Simulation summary

- GeSb₂Se₂Te₂ in R3̄m, No. 166: SevenNet-l3i5 (machine-learned potential) bulk modulus 49 GPa
- In₃GaTe₂Se₂ in P3m1, No. 156: MACE-MPA-0+D3(BJ) (machine-learned potential) bulk modulus 28 GPa
- Be₂AlGa₃O₈ in Pm, No. 6: GGA-PBE bulk modulus 146 GPa
- TiWAlSn3 in Cc: PET-OMAD-S (machine-learned potential) bulk modulus 104 GPa